Computed values

compound	symmetry	system	functional	remark	result
neutral Ge atom interacting with a neutral In atom in vacuum	-	lowest state found, referenced to the free atoms	scalar-relativistic MP2	not checked against measurements	interaction energy (1.4 Å apart) 27.60 eV; interaction energy (1.5 Å apart) 17.56 eV; interaction energy (1.6 Å apart) 10.96 eV; interaction energy (1.8 Å apart) 3.616 eV; interaction energy (2 Å apart) 0.427 eV; interaction energy (2.2 Å apart) -1.298 eV
beta-Si3N4	P63/m	interstitial O next to interstitial O, charge -1, spin 1/2, about C1 symmetry, nucleus: O with 2 Si at 1.59 to 1.79 Å, part of the defect, 2.64 Å from the atom with the most spin	r²SCAN on HSE06 geometries	in a test radical the isotropic part was over 25% off the all-electron value	isotropic ¹⁷O hyperfine coupling a 0.97 MHz; axial ¹⁷O hyperfine coupling b (A∥ = a + 2b) 0.28 MHz